- Si(100)-(2×1), with one F on each dimer atom, one impact of a neutral 25 eV Xe atom, incident along the normal, aimed at a point 0.1 Å from the highest Si atom, on a line that passes 0.59 Å from F 1.5 Å above the top and 0.10 Å from Si at the top, slab at 0 K: r2SCAN molecular dynamics (remark: one trajectory, not a mean) greatest depth of the Xe (below the host's highest atom, negative above it) 0.42 Å, closest approach of the projectile to any F atom 1.98 Å, closest approach of the projectile to any Si atom 2.25 Å, greatest recoil energy of any of the slab's Si atoms 3.08 eV, greatest recoil energy of any of the slab's F atoms 8.25 eV
- clean Pt(111), one impact of a neutral 4 eV Xe atom, impact at 45° to the surface normal on a slab at 0 K, incoming line at perpendicular distances of 0.89 and 1.11 Å from two uppermost Pt atoms: PBEsol molecular dynamics (remark: not checked against measurements; one trajectory, not a mean) greatest depth of the Xe (below the host's highest atom, negative above it) -2.01 Å, greatest recoil energy of any of the slab's atoms 1.19 eV